DFT results

- freestanding (010)-oriented ZrO$_2$ thin film 4 cation layers thick, cut from the ferroelectric orthorhombic Pca2_1 phase, polar axis c, with 2 H2O taken up on each face per 27 Å² cell: r2SCAN+rVV10 (remark: not checked against measurements; it may have no barrier to the lower form; only metastable) change from the bulk in the spacing between cation layers 1 and 2 (counted from the surface, mean of both faces) -1.6 %, change from the bulk in the spacing between cation layers 2 and 3 (counted from the surface, mean of both faces) 0.0 %
- substrate-free HfO$_2$ film 5 cation layers thick, cut parallel to the (-111) plane of the monoclinic P21/c crystal, 2×1 cell, bare: r2SCAN+rVV10 (remark: this method missed its lab check) change from the bulk in the spacing between cation layers 1 and 2 (counted from the surface, mean of both faces) 0.5 %, change from the bulk in the spacing between cation layers 2 and 3 (counted from the surface, mean of both faces) 0.2 %